Calculated properties

## Al2O3 (amorphous, 7.2 surface OH per nm²), surface Al atom (bonded to 5 O, and to F of the adsorbate; 3.5 Å below the adsorbate-free surface's top heavy atom) beside reacted XeF2 (split into Xe (with no bond to the surface) and 2 × F (on Al)), adsorbed at a surface density of 0.90 × 10¹⁴ per cm²
r²SCAN ΔSCF on r²SCAN+rVV10 geometries results
remark: its lab check passed, but had no case like this; one small patch, and a learned potential made the glass; the surface is metastable, as it has a lower form; other products may be lower
core-level Al 2p3/2 binding-energy shift (relative to the substrate's own line): -0.07 eV
initial-state part of the Al 2p3/2 shift (relative to the substrate's own line): -0.22 eV
final-state (screening) part of the Al 2p3/2 shift (relative to the substrate's own line): 0.15 eV